Calculated properties

| crystal | space group | method | density of electronic states g(E) within roughly 0.4 eV on either side of the Fermi level [states/eV per atom] | Γ-point frequency of the computational cell's topmost phonon branch [cm⁻¹] |
|---|---|---|---|---|
| InGa2N2Sb | Imm2 | r²SCAN | 0.176 | 713.4 |
| LaCo2Ge2 | I4/mmm | HSE | 0.290 | 293.1 |